First-principles data

We ran r²SCAN on Sn2Au2Ba in I4/mmm and found that its DOS(EF) (with SOC) is 0.42 per eV per atom.